DFT-PBEsol gives the band of the wag of CH2 bonded to C and Si (mixed with the rock of CH3 bonded to C; one mode per cell) at the reacting site after the step N-H* + Si(nPr)Cl3 → N-Si(nPr)Cl2* + HCl on β-Si3N4(0001) with 6.0 NH2 and 6.0 NH per nm² (1.5 nm² cell) (remark: not checked against measurements; the product may have lower forms) an IR intensity per cell with the field normal to the surface of 0.9 km/mol.
DFT-PBEsol gives layered hexagonal GaN doped with 4.17 cat% B, held flat (clamped to the wurtzite phase's (0001) plane at 0% biaxial strain, one quasi-random Ga46B2N48 cell) (remark: not checked against measurements) a cell parameter a of 3.156 angstrom and a c-axis lattice constant of 5.167 angstrom.
DFT-r2SCAN predicts that hydrogen substituting for oxygen (H_O) in amorphous InGaZnO4 generated with a cooling rate of 270 K/ps (charge +1, with H bonded to Ga at 1.80 Å, In at 1.96 Å, and 2.54 Å from the nearest O) (remark: a learned potential made the glass; this method's wavenumbers just missed their lab check) has an ω_max of H (harmonic) of 1340 1/cm and a q_Bader(H) of -0.47 e.
rev-vdW-DF2 gives the reaction SiHF2* → SiF2* + H* on Si-terminated CoSi2(111) a breaking Si-H bond distance at the TS of 2.37 angstrom, an absolute value of the transition-state imaginary frequency, frozen slab of 67 1/cm, a Q_ads^TS (Bader, net) of -0.43 e and a ZPE(TS) − ZPE(reactant state) of -0.05 eV.
PBEsol ΔSCF on r2SCAN+rVV10 geometries predicts that an N atom (in C12H34N4Zr; bonded to H, 2 C and Zr) of reacted Zr(NEtMe)4 (turned into C12H34N4Zr (with H2 from the slab, on O)) on α-cristobalite SiO2(101) surface with 4.9 single silanol groups per nm² (coverage 0.61 per nm²) (remark: not checked against measurements; other products may be lower) has a N 1s binding energy minus that of N bonded to 2 C and Zr in gas-phase Zr(NEtMe)4 of 2.84 eV.
r2SCAN + T-matrix and Boltzmann transport predicts that oxygen vacancies in alpha-Al2O3 (space group #167) (charge +2, no free-carrier scattering, 1e20 defects/cm³, 300 K, relaxation-time approximation) (remark: this method missed its lab check on dopants that give free carriers; the defect's scattering is probably a little low; a lower structure may have been missed; this charge state may not be the stable one) has a vibrational frequency below which modes carry 50% of the phonon heat flux of 4.4 THz and a MFP below which phonons contribute 50% of the lattice thermal conductivity of 60 nm.
B3LYP-D4/C-PCM gives the intermediate in the aqueous cleavage of the Si-Si bond of Si(SiH3)F2-SiH3 (a cluster model of silicon) by HF with H3O⁺ (3 further explicit waters, etchant at 1 mol/L, its parts already together, associative path; at this point: adduct) a length of the Si–Si bond to the leaving group of 2.354 angstrom.
transition-state theory on optB88-vdW//r2SCAN+rVV10 gives the reaction C2H3O2* + H2O → AcOH + OH* at a full inhibitor layer of acetic acid (bound by AcOH + OH* → C2H3O2* + H2O; 4.5 per nm²) on hydroxylated monoclinic ZrO2(-111), with 4.5 bridging OH per nm² (1.33 nm² cell, gas at 10 Pa) (remark: r2SCAN+rVV10 missed its lab check on layers' densities and losses; a higher saddle may lie on the way; the saddle may be that of another motion) an Arrhenius activation energy for reaction from the adsorbed state (250 °C) of 1.37 eV, a log k (base 10, k in s⁻¹) for the surface reaction from the adsorbed state at 250 °C of -0.4, a base-10 logarithm of the reverse rate coefficient in s⁻¹ at 250 °C of 11.5 and a decadic logarithm of the reaction probability per incident molecule at 250 °C of -8.6.
DFT-r2SCAN gives an O atom (bonded to 3 Ga at 1.86 to 1.96 Å) (the higher in coupling of 2 such) in Ga2O3 in the amorphous phase (defect-free, quenched sample 3) (remark: such values missed their lab check; a learned potential made the glass) a ¹⁷O C_Q of 5.57 MHz and an EFG asymmetry parameter η of 0.84.
detailed balance with unit sticking on r2SCAN+rVV10//rev-vdW-DF2 predicts that adsorbed SiH3CH2CHCH2 on Ni/Si-terminated NiSi(111) (remark: the same calculation in rev-vdW-DF2 missed its lab check on binding energies; some starts fell apart, so it may be short-lived) has a log₁₀ of the desorption rate coefficient in s⁻¹ at 200 °C of -1.8, a log₁₀ of the desorption rate coefficient in s⁻¹ at 300 °C of 1.8 and a log₁₀ of the desorption rate coefficient in s⁻¹ at 400 °C of 4.2.
optB88-vdW//rev-vdW-DF2 gives the decomposition of surface-bound SiI3OCH(CH3)2 to surface-bound CH3CH(CH3)O and SiI3 on silicon-terminated C54-TiSi2(111) (remark: the same calculation in rev-vdW-DF2 missed its lab check; only an estimate, as no saddle converged) an activation energy from the adsorbed reactant of 0.58 eV and a TS energy vs. gas-phase reactant of -0.39 eV.
rev-vdW-DF2//r2SCAN+rVV10 predicts that Mo(110) precovered with 0.5 ML O in threefold hollow sites (2×1), with 14.3 Cl/nm² then adsorbed (1.12 nm² cell) (remark: a rebuilt layer, which a real surface needn't reach; r2SCAN+rVV10 missed its lab check on level shifts) has an E_vac − EF of 5.52 eV and a work function change relative to the unmodified surface of 0.19 eV.